Simulation summary

The (10-10) surface of TiP-type ZrAs in P63/mmc was studied in RPBE, where its RPBE E_ads(N2, molecular) equals -0.22 eV.
BaTeS3 in Pnma was studied in r2SCAN+rVV10, where its formation energy per atom equals -1.09 eV per atom.
Sr16Ge7VO32 in P1 was studied in r2SCANh, where its formation energy per atom equals -2.79 eV per atom.
RbC4O3N2H4Cl in P21/c was studied in DFT-r2SCAN, where its elongation of the equilibrium morphology equals 1.089, its flatness of the crystal's equilibrium form equals 1.72, its Wulff area fraction of the main facet family equals 30 %, its average surface energy γ_avg of the Wulff particle equals 0.15 J/m2, its formation energy of a 5 nm nanoparticle equals -0.782 eV per atom and its degree of sphericity of the equilibrium crystal habit equals 0.86.
Within DFT-r2SCAN, Sc6Ru5Sn in Immm is found to have a crystallographic density D_x of 7.21 g/cm3, an energy above the lowest-energy combination of other phases of -22 meV atom⁻¹, an energy of cohesion of 5.54 eV per atom and a D(E_F) of 0.31 per eV per atom.
Within r2SCAN for the defects, against the other code's G0W0 band edges, SrBiO3 in P21/c is found to have a Fermi-level limit for hole doping measured upward from the one-shot GW valence band top of 0.45 eV and an n-type doping limit below the G0W0 CBM of 0.41 eV.
The (110) surface of In2GeSe in I-42d was studied in DFT-r2SCAN, where its r2SCAN energy change on adsorption of CH4 without dissociation equals -0.10 eV.
CsCuZrSe3 in Cmcm was studied in DFT-HSE06, where its computed bandgap energy equals 1.03 eV.
MnCoGa in I4mm (plane: (1 1 0), along: 3 -3 1) was studied in DFT-r2SCAN, where its ideal shear strength equals 7.1 GPa and its shear strain corresponding to the ideal shear strength equals 22 %.
Er3Cu3Sb4 in I-43d was studied in DFT-r2SCAN, where its crystallographic density D_x equals 9.15 g/cm3 and its energy above the lowest-energy combination of other phases equals 3 meV atom⁻¹.
cubic perovskite RbTaO3 (ion: Cu, by: interstitial, directions: 1) was studied in a search for hops corrected in HSE06 (with a learned potential, which alone relaxed some or all structures), where its copper interstitial migration energy along the most favorable pathway (HSE06) equals 1.097 eV.
Experiment gives Ta3P (P42/n) a density of 14.746 g/cm³ (X-ray). Within DFT-r2SCAN, Ta3P in P42/n is found to have a crystallographic density D_x of 14.68 g/cm3, an energy above the lowest-energy combination of other phases of -54 meV atom⁻¹, an energy of cohesion of 7.48 eV per atom and a D(E_F) of 0.50 per eV per atom.